With r2SCAN+rVV10, we obtain for UO2Cl2·H2O (No. 11) an average volume per atom of 17 Å³ per atom.
With r2SCAN meta-GGA, we obtain for the 193Ir Mössbauer parameters of MgIr3B (No. 166) an isomeric shift of iridium referred to Ir metal of -0.01 mm/s.